Calculated properties

compound; symmetry; theory; cell volume per atom [A^3/atom]
GaCo2Sb; C2/m; r2SCAN; 14.7